DFT results

- Si3C (Pmn21), (100) surface, 10.0 Å film: PET-OMat-S (machine-learned potential) γ_surf 1.22 J m⁻²